Calculated properties

r2SCAN run on underdense amorphous InGaZnO4 of density 5.24 g/cm³, Ga atom (bonded to 4 O; 3.73 Å from the defect) at an O vacancy (charge 0; the missing O was bonded to 2 In and 2 Zn; nearest metals In at 2.1 Å, In at 2.1 Å, Zn at 2.5 Å, Zn at 2.6 Å and Ga at 3.7 Å) (remark: not checked against measurements; a learned potential made the glass; includes a lasting rearrangement of the glass; with the core hole its sign may differ) finished: initial-state Ga 1s binding energy relative to the average for gallium in the defect-free film = -0.24 eV, ΔE_B(Ga 1s, initial state) with respect to the same site in the defect-free cell = -0.31 eV